Calculated properties

At the ωB97M-V/SMD//B3LYP-D4 level, the first transition state in the aqueous cleavage of the Ta-O bond of TaO(OH)2-OTaO(OH)2 (a cluster model of Ta2O5) by HF (4 further explicit waters, etchant at 1 mol/L, a path on which the metal first binds the new group; at this point: Ta-F forms and H transfer) shows a Wiberg bond index of the Ta–O bond to the leaving group of 0.85, an IAO-derived charge of the tantalum center of 2.03 e, an IAO atomic charge on the departing O atom of -0.79 e and a Wiberg bond index of the forming Ta–F bond of 0.03.

According to ωB97M-V/SMD//B3LYP-D4, the first saddle point along the Ta–O bond-breaking path for TaO(OH)2-OTaO(OH)2 (Ta2O5 cluster model) + F⁻ in water (4 further explicit waters, etchant at 1 mol/L, a path on which the metal first binds the new group; at this point: Ta-F forms) has a Wiberg bond index of the Ta–O bond to the leaving group of 0.77, an IAO-derived charge of the tantalum center of 1.91 e, an IAO atomic charge on the departing O atom of -0.83 e and a Wiberg bond index of the forming Ta–F bond of 0.04.